{"compound": "TlCdInBr6", "system": "(11-20) film, about 10 Å thick", "method": "HISS+SOC", "calculated direct gap E_g,dir [eV]": 4.086}